First-principles data

HSE06 on r²SCAN geometries gives an O atom (bonded to 2 In and 1 Zn; 3.25 Å from the defect) at an O vacancy (charge 0; the missing O was bonded to 2 Ga and 1 Zn; nearest metals Zn at 1.5 Å, Ga at 1.5 Å, Ga at 2.6 Å, In at 3.3 Å and In at 3.8 Å) in a-InGaZnO4 (low density, 5.24 g/cc) (remark: such values missed their lab check; a learned potential made the glass; includes a lasting rearrangement of the glass) a ¹⁷O quadrupolar coupling constant C_Q of 3.77 MHz. PBEsol ΔSCF on r²SCAN+rVV10 geometries predicts that a Si atom (bonded to H and 3 C) of intact adsorbed SiHMe3 on dried amorphous SiO2 surface with strained, exposed Si and a free OH density of 1.4 nm⁻² (0.69 nm⁻² coverage) (remark: not checked against measurements; one small patch, and a learned potential made the glass; the surface is metastable, as it has a lower form; at best metastable, as a reacted form is lower) has a core-level Si 2p3/2 binding-energy shift (relative to Si bonded to H and 3 C in gaseous SiHMe3) of 1.01 eV.